At the CCSD(T)//ωB97X-D3(BJ) level, the gas-phase dissociative ionization e⁻ + MoBr(CO)3 → MoBr(CO)2 + CO⁺ + 2 e⁻ (remark: not checked against measurements; a ground state's spin is unsure) shows a thermochemical onset at 0 K of 15.86 eV.